{"compound": "reaction of MoBr4 gas with 2 HCHO gas to form solid molybdenum, 2 CO(g) and 4 HBr(g)", "method": "rev-vdW-DF2", "remark": "this method missed its lab check, putting depositions too far uphill", "electronic reaction energy [eV]": 1.65, "reaction free energy with each gas at 1 bar (200 °C) [eV]": -0.53, "reaction free energy with each gas at 1 bar (300 °C) [eV]": -0.91, "reaction free energy with each gas at 1 bar (400 °C) [eV]": -1.28}
{"compound": "reaction 1/2 [RuCl4]2(g) + 2 [AlH(CH3)2]2(g) → Ru(s) + 4 Al(CH3)2Cl(g) + 2 H2(g)", "method": "optB88-vdW//rev-vdW-DF2", "remark": "this method missed its lab check, putting depositions too far uphill", "electronic reaction energy [eV]": -4.68, "reaction free energy with each gas at 1 bar (200 °C) [eV]": -7.36, "reaction free energy with each gas at 1 bar (300 °C) [eV]": -7.88, "reaction free energy with each gas at 1 bar (400 °C) [eV]": -8.40}